DFT results

At the r2SCAN level, Sr2NiPdN [P4/mmm] shows a formation energy relative to the convex hull of 51 meV per atom.

According to r2SCAN, Al$_{5}$PtV$_{6}$ [Immm] has a formation energy relative to the convex hull of 21 meV per atom.

According to r2SCAN+rVV10, Ba$_{8}$P$_{4}$Sb [C2/m] has a formation energy relative to the convex hull of 110 meV per atom, a cohesive energy per atom of 3.81 eV/atom, a DOS at the Fermi level of 0.17 per eV per atom, a bare Sommerfeld coefficient of 5.2 mJ/(mol K²) and a SOC-corrected formation energy of -1.136 eV/atom.

According to r2SCAN, Y4C2Sb [Cmcm] has a formation energy relative to the convex hull of 7 meV per atom, a cohesive energy per atom of 5.61 eV/atom, a DOS at the Fermi level of 0.07 per eV per atom, a bare Sommerfeld coefficient of 1.12 mJ/(mol K²), a density of 5.48 g/cm3 and a SOC-corrected formation energy of -0.720 eV/atom.

At the r2SCAN level, In$_{4}$Mg [I4/m] shows a formation energy relative to the convex hull of 27 meV per atom.

At the r2SCAN level, Bi$_{6}$LaO$_{20}$P$_{4}$ [P$\bar{1}$] shows a formation energy relative to the convex hull of 27 meV per atom, a cohesive energy per atom of 4.94 eV/atom and a SOC-corrected formation energy of -2.018 eV/atom.

At the r2SCAN level, CuN$_{2}$Sr$_{3}$ [C2/c] shows a formation energy relative to the convex hull of 98 meV per atom, a cohesive energy per atom of 3.66 eV/atom and a density of 4.48 g/cm3.

According to r2SCAN, NpSi [Cmcm] has a formation energy relative to the convex hull of 24 meV per atom.

At the r2SCAN level, Ca$_{5}$Ge$_{2}$Sb [I4/mcm] shows a formation energy relative to the convex hull of 0.0 meV per atom, a cohesive energy per atom of 3.50 eV/atom, a density of 3.45 g/cm3 and a SOC-corrected formation energy of -0.913 eV/atom.

According to r2SCAN+rVV10, P$_{2}$SbSr$_{5}$ [I4/mcm] has a formation energy relative to the convex hull of 0.0 meV per atom, a cohesive energy per atom of 3.70 eV/atom and a SOC-corrected formation energy of -1.253 eV/atom.

According to r2SCAN, CaIn$_{15}$Sn$_{4}$ [P4/mmm] has a formation energy relative to the convex hull of 74 meV per atom.

At the r2SCAN level, BiF$_{12}$Mg$_{3}$Rb$_{2}$ [R$\bar{3}$m] shows a formation energy relative to the convex hull of 82 meV per atom, a cohesive energy per atom of 4.26 eV/atom, a density of 3.89 g/cm3 and a SOC-corrected formation energy of -3.146 eV/atom.

At the r2SCAN+rVV10 level, Ba$_{2}$NpS$_{2}$Se$_{2}$ [I4/mmm] shows a formation energy relative to the convex hull of 22 meV per atom.

At the r2SCAN level, CuLiNp$_{2}$O$_{2}$Te$_{2}$ [P$\bar{4}$m2] shows a formation energy relative to the convex hull of 14 meV per atom.

According to r2SCAN, Ga$_{2}$Hf$_{2}$Pd [P4/mbm] has a formation energy relative to the convex hull of 3 meV per atom.

According to r2SCAN, Cr$_{3}$Ni$_{13}$ [Amm2] has a formation energy relative to the convex hull of 45 meV per atom, a cohesive energy per atom of 4.39 eV/atom, a DOS at the Fermi level of 1.10 per eV per atom, a bare Sommerfeld coefficient of 41.6 mJ/(mol K²) and a density of 8.70 g/cm3.

At the r2SCAN+U+rVV10 level, Cl$_{6}$CuEuK$_{2}$ [P$\bar{1}$] shows a formation energy relative to the convex hull of 38 meV per atom, a DOS at the Fermi level of 0.41 per eV per atom, a bare Sommerfeld coefficient of 9.6 mJ/(mol K²) and a density of 3.19 g/cm3.

According to r2SCAN, HfMn$_{8}$Nb$_{3}$ [Cm] has a formation energy relative to the convex hull of 1 meV per atom.

According to r2SCAN, Ca$_{6}$MgRh$_{2}$ [Immm] has a formation energy relative to the convex hull of 26 meV per atom, a cohesive energy per atom of 3.05 eV/atom, a DOS at the Fermi level of 0.53 per eV per atom, a bare Sommerfeld coefficient of 11.34 mJ/(mol K²) and a density of 2.95 g/cm3.

According to r2SCAN+U, FrMn2F6 [Imma] has a formation energy relative to the convex hull of 0.0 meV per atom, a density of 4.92 g/cm3 and a SOC-corrected formation energy of -2.958 eV/atom.

According to r2SCAN+U, Nb$_{2}$O$_{8}$PuRb$_{3}$ [P$\bar{3}$m1] has a formation energy relative to the convex hull of 3 meV per atom.

At the r2SCAN level, HfInIrMg [P4mm] shows a formation energy relative to the convex hull of 59 meV per atom, a cohesive energy per atom of 4.94 eV/atom, a DOS at the Fermi level of 0.20 per eV per atom, a bare Sommerfeld coefficient of 1.88 mJ/(mol K²) and a density of 11.23 g/cm3.

At the r2SCAN+rVV10 level, Br$_{4}$I$_{3}$Nb$_{3}$Se [P3m1] shows a formation energy relative to the convex hull of 14 meV per atom.

According to r2SCAN, In$_{8}$Sb [I4/mmm] has a formation energy relative to the convex hull of 95 meV per atom.

At the r2SCAN level, CrMnRuSi [I-4m2] shows a formation energy relative to the convex hull of 101 meV per atom, a cohesive energy per atom of 4.72 eV/atom, a DOS at the Fermi level of 0.44 per eV per atom, a bare Sommerfeld coefficient of 4.16 mJ/(mol K²) and a density of 7.54 g/cm3.

According to r2SCAN+rVV10, AsBa$_{2}$ [Cmce] has a formation energy relative to the convex hull of 59 meV per atom, a cohesive energy per atom of 3.59 eV/atom, a DOS at the Fermi level of 0.20 per eV per atom, a bare Sommerfeld coefficient of 1.44 mJ/(mol K²) and a density of 3.76 g/cm3.

At the r2SCAN level, Ba7Al10 [R-3m] shows a formation energy relative to the convex hull of 0.0 meV per atom, a cohesive energy per atom of 3.25 eV/atom, a DOS at the Fermi level of 0.30 per eV per atom, a bare Sommerfeld coefficient of 12.2 mJ/(mol K²) and a density of 3.91 g/cm3.

At the r2SCAN level, OsSm$_{3}$ [Pnma] (remark: 4f levels left out) shows a formation energy relative to the convex hull of 0.0 meV per atom and a SOC-corrected formation energy of -0.194 eV/atom.

According to r2SCAN, As$_{2}$CeO$_{2}$YZn$_{2}$ [P4mm] has a formation energy relative to the convex hull of 6 meV per atom.

According to r2SCAN, molybdenum dioxide (MoO$_{2}$) [P$\bar{4}$2$_{1}$m] has a formation energy relative to the convex hull of 33 meV per atom, a cohesive energy per atom of 5.85 eV/atom, a DOS at the Fermi level of 0.19 per eV per atom, a bare Sommerfeld coefficient of 1.35 mJ/(mol K²) and a density of 6.43 g/cm3. Measurements on MoO2 (P21/c) find a cohesive energy of 6.03 eV per atom (atomization enthalpy at 298 K, from measured heats, thermochemical cycle). Measurements on MoO2 (monoclinic (distorted rutile), P21/c) find a density of 6.5 g/cm³.